DFT results

## Cs2AgPdI5 (Pmm2)
r²SCAN+rVV10 results
mh* along the heaviest direction: 2.01 m₀
energy separation to the next band at the valence band maximum: 0.22 eV
closest approach in energy of the next band to the lowest conduction band in the vicinity of the CBM: 3.29 eV
minimum VB1–VB2 splitting over states near the VBM: 0.10 eV
highest conduction- or valence-band effective mass m* in any direction: 2.01 m₀
max(m*_DOS,e, m*_DOS,h): 2.72 m₀

## orthorhombic B1 Ba2 Ir1 (Cmce)
r2SCAN meta-GGA results
mass per unit volume: 6.63 g/cm^3
atomisation energy per atom: 4.70 eV per atom
density of states at the Fermi level: 0.72 per eV per atom

## rhombohedral Na2 Pb2 Te3 (R-3m)
r2SCAN meta-GGA results
formation energy: -0.73 eV per atom

## tetragonal Ag1 Y2 (I4/mmm)
r2SCAN meta-GGA results
mass per unit volume: 5.80 g/cm^3
energy above the lowest-energy combination of other phases: 33 meV/atom
atomisation energy per atom: 3.89 eV per atom
density of states at the Fermi level: 0.85 per eV per atom

## marcasite-type FeSe2 (Pnnm)
r²SCAN+rVV10 results
magnetization M: 0.00 μB/atom

## hexagonal Na1 P1 Pb1 (P6_3mc)
r2SCAN meta-GGA results
mass per unit volume: 5.32 g/cm^3
energy above the lowest-energy combination of other phases: 8 meV/atom
atomisation energy per atom: 2.76 eV per atom

## orthorhombic Bi1 Br1 Se1 (Pmn2_1)
derived from G₀W₀@r²SCAN (with r²SCAN's spin-orbit coupling added) results
calculated distance of the quasiparticle gap (G₀W₀ with SOC) from 1.7 eV: 0.09 eV

## tetragonal Ca1 P1 Pt3 (P4mm)
r2SCAN meta-GGA results
mass per unit volume: 12.48 g/cm^3
energy above the lowest-energy combination of other phases: -53 meV/atom
atomisation energy per atom: 5.47 eV per atom
density of states at the Fermi level: 0.50 per eV per atom

## trigonal Al1 Ga1 O6 Te1 (P312)
GGA-PBE results
electron band mass: 0.25 m₀

## monoclinic Cu1 Mn1 P2 S6 (C2)
r²SCAN+rVV10 results
DOS effective mass of electrons mde: 3.57 m₀
lightest principal electron mass: 1.08 m₀
largest principal value of the conduction-band effective mass tensor: 7.71 m₀
energy separation to the next conduction band at the CBM: 1.81 eV
hole density-of-states effective mass: 4.95 m₀
mh* along the lightest direction: 1.34 m₀

## tetragonal Ag4 Yb1 (I4/m)
GGA-PBEsol results
PBEsol orientation-averaged coefficient of linear thermal expansion α at 300 K in the full quasiharmonic approximation: 25.0 ppm/K
fraction of the positive thermal expansion canceled by negative-Grüneisen modes at 300 K (PBEsol): 0.0 %

## monoclinic I1 In1 Te1 (P2_1/c)
r2SCAN meta-GGA results
DOS effective mass of electrons mde: 1.00 m₀
lightest principal electron mass: 0.40 m₀
largest principal value of the conduction-band effective mass tensor: 2.74 m₀
energy separation to the next conduction band at the CBM: 0.09 eV
hole density-of-states effective mass: 1.72 m₀
mh* along the lightest direction: 0.72 m₀